First-principles data

1. BaPt2SnSb (P21/m): r²SCAN cell volume per atom 24.2 A^3/atom
2. AgTe₅ (Cmcm, no. 63): r2SCAN+D4 crystallographic density Dx 7.01 g/cm^3, energy above the convex hull of competing phases 28 meV atom⁻¹, density of states at the Fermi energy 0.53 per eV per atom
3. BaNi₂Al₃(110) (Cmcm, no. 63), spin polarization neglected: r²SCAN electron work function 2.65 eV
4. Ba₃CrO₅ (I4/mcm, no. 140): r2SCAN, with faces that a learned potential relaxed and DFT didn't formation energy of a 5 nm nanoparticle from MLIP-relaxed slabs (no DFT relaxation) -2.668 eV per atom
5. K₃Nb₂S₁₁ (C2/c, no. 15): r2SCAN+rVV10 formation enthalpy -0.99 eV per atom
6. NaCl-type neodymium bismuthide: r²SCAN crystallographic density Dx 8.52 g/cm^3, energy above the convex hull of competing phases -256 meV atom⁻¹, density of states at the Fermi energy 0.12 per eV per atom
7. half-Heusler MnAuSn: r²SCAN formation enthalpy -0.26 eV per atom
8. AlGeO₃ (P3̄1m, no. 162), start: r²SCAN: GW (G0W0@r2SCAN) calculated energy band gap 6.29 eV
9. quadruple perovskite calcium copper ruthenate(110): r²SCAN γ_surf 1.51 J/m2
10. Zn₃TeS₂ (Cc, no. 9): r2SCAN+rVV10 crystallographic density Dx 4.88 g/cm^3, energy above the convex hull of competing phases 40 meV atom⁻¹, crystal binding energy relative to isolated atoms 3.07 eV per atom
11. La2O2Se (P-3m1), (01-11) surface: r2SCAN+rVV10 γ_surf 0.72 J/m2
12. ThRu₃B₂(101̄1) (P6/mmm, no. 191): r²SCAN electron work function 3.81 eV